bixbyite In2O3 [Ia-3], N on O's site, charge +3, spin 1, about C1 symmetry, nucleus: In with 5 O at 2.09 to 2.17 Å, 2.58 Å from the atom with the most spin; PBEsol on HSE06 geometries; quadrupolar coupling constant CQ of ¹¹⁵In: 193 MHz; Voronoi spin population of the atom: 0.017 electrons